Simulation summary

Crystal & System & Theory & Remark & Trap energy ET − EV for the +2/+1 transition, with respect to the ZnO valence band [eV] & Trap energy ET − EV for the +2/0 transition, with respect to the ZnO valence band [eV] \\
\hline
vacant oxygen site near the boundary between (11-20)-oriented ZnO and its amorphous Al2O3 overlayer & interface 2, depth 5.3 Å into a-Al2O3, 3 aluminum neighbors & HISS & one site in one model; one charge is only metastable; a nearby site is lower; a lower state of another sort isn't counted; not converged with the cell's size; a lower structure may be missing; the same calculation in HSE06 missed its lab check & 5.12 & 4.11 \\